DFT results

Crystal	Symmetry	System	Functional	Result	measured
TaNbO$_5$ (tantalum niobium oxide)	#31	-	LDA	lattice constant a 3.811 angstrom; unit cell dimension b 3.868 angstrom; unit-cell edge length c 12.90 angstrom; density 6.179 g/cm^3; avg. NN distance r$_{NN}$ 1.886 angstrom; minimum distance between any two atoms 1.813 angstrom	-
ordered Ta$_{0.5}$Nb$_{0.5}$P	#44	substitutional Ti impurity at the Ta site, 1 in 9	PBEsol	lattice constant a 3.300 angstrom; unit cell dimension b 3.318 angstrom; unit-cell edge length c 11.30 angstrom; doped-site bond distance d$_{avg}$, averaged over the 6 nearest neighbours 2.496 angstrom; relative change in mean atomic volume -0.131 %	-
InBAl$_2$P$_4$	#25	-	PBEsol	lattice constant a 3.709 angstrom; unit cell dimension b 7.600 angstrom; unit-cell edge length c 5.364 angstrom; density 3.333 g/cm^3; avg. NN distance r$_{NN}$ 2.197 angstrom; average P nearest-neighbor distance 2.108 angstrom	-
Ag	#225	-	PBE	lattice constant a 4.147 angstrom; density 10.05 g/cm^3; avg. NN distance r$_{NN}$ 2.932 angstrom; Ag–neighbour distance averaged over the 12 closest atoms 2.932 angstrom	a = 4.08 Å, density = 10.49 g/cm³ (cubic)
NiCuAl2	P4/mmm	Pt substituting for Ni, 12.5% Pt	PBEsol	lattice constant a 2.913 angstrom; unit-cell edge length c 5.878 angstrom; doped-site bond distance d$_{avg}$, averaged over the 8 nearest neighbours 2.557 angstrom; relative change in mean atomic volume 1.607 %	-
Nb$_2$AlN$_3$ (niobium aluminum nitride)	#12	-	PBEsol	lattice constant a 10.36 angstrom; unit cell dimension b 2.945 angstrom; unit-cell edge length c 8.552 angstrom; density 7.200 g/cm^3; avg. NN distance r$_{NN}$ 2.066 angstrom; interaxial angle β in the conventional cell 115.7 °	-
Ag$_5$InSn$_2$ intermetallic	#25	substitutional Ga impurity at the Sn site (site 2 of 2), 12.5% Ga	PBE	lattice constant a 4.850 angstrom; unit cell dimension b 6.412 angstrom; unit-cell edge length c 5.265 angstrom; doped-site bond distance d$_{avg}$, averaged over the 12 nearest neighbours 2.982 angstrom; relative change in mean atomic volume -0.954 %	-
SnSi$_5$Ge$_6$	#6	-	r2SCAN	lattice constant a 6.914 angstrom; unit cell dimension b 3.985 angstrom; unit-cell edge length c 9.761 angstrom	-